Computed values

We ran the study of adsorption in HSE06 (starting from r2SCAN's structures) on the (110) surface of NaGaTe2 (space group I4/mcm) and found that its adsorption energy of CO by HSE06 is -0.16 eV.

When a (111)-oriented vacancy-ordered double perovskite cesium hexachlorozirconate surface is calculated with the study of adsorption in HSE06 (starting from r2SCAN+rVV10's structures), the adsorption energy of CO by HSE06 is -0.07 eV.

We ran the study of adsorption in HSE06 (starting from r2SCAN's structures) on a (001)-oriented Ag2 Ba1 Te4 Tl1 surface (space group I4mm, tetragonal) (remark: on one of two sides that nearly tie) and found that its adsorption energy of CO by HSE06 is -0.01 eV.

We ran the study of adsorption in HSE06 (starting from r2SCAN's structures) on the (100) surface of K2U3Te4O18 (space group P-1) and found that its adsorption energy of CO by HSE06 is -0.07 eV.

We ran the study of adsorption in HSE06 (starting from r2SCAN's structures) on a (001)-oriented Cu2 O2 Pb1 surface (space group C2/c, monoclinic) and found that its adsorption energy of CO by HSE06 is -0.23 eV.

When a (110)-oriented ordered CsSe0.5S0.5 surface (space group Imm2, orthorhombic) is calculated with the study of adsorption in HSE06 (starting from r2SCAN+rVV10's structures), the adsorption energy of CO by HSE06 is -1.07 eV.

When the (20-1) surface of YInTe3 (space group C2/m) (slab: large) is calculated with the study of adsorption in HSE06 (starting from r2SCAN+rVV10's structures), the adsorption energy of CO by HSE06 is -0.04 eV.

We ran the study of adsorption in HSE06 (starting from r2SCAN's structures) on a (10-1)-oriented C2 Hf2 Zr1 surface (space group C2/m, monoclinic) and found that its adsorption energy of CO by HSE06 is -3.937 eV.

When a (11-20)-oriented Cd1 Hg4 Se4 Te1 surface (space group R3m, rhombohedral) (slab: large) is calculated with the study of adsorption in HSE06 (starting from r2SCAN+rVV10's structures), the adsorption energy of CO by HSE06 is -0.15 eV.

When a (0001)-oriented N1 Ti1 Zr2 surface (space group P6_3/mmc, hexagonal) is calculated with the study of adsorption in HSE06 (starting from r2SCAN's structures), the adsorption energy of CO by HSE06 is -3.733 eV.

When a (010)-oriented As1 Be1 Ge1 P1 surface (space group Cc, monoclinic) is calculated with the study of adsorption in HSE06 (starting from r2SCAN's structures), the adsorption energy of CO by HSE06 is -0.66 eV.

When a (001)-oriented stibnite antimony(III) sulfide surface (space group Pnma, orthorhombic) (slab: large) is calculated with the study of adsorption in HSE06 (starting from r2SCAN+rVV10's structures), the adsorption energy of CO by HSE06 is -0.05 eV.